DFT results

DFT-r2SCAN run on interstitial C at the asymmetric 53° grain boundary (12 -10 -2 3)/(-4 -6 10 13) in hcp Ru, site ranked 10 of 123 by stability with a machine-learned interatomic potential (1 = most stable), 0.77 solute atoms/nm² (remark: not checked against measurements; it moved off that site as it relaxed) finished: energy of segregation from the most favorable bulk Ru site (negative for exothermic segregation) = -1.56 eV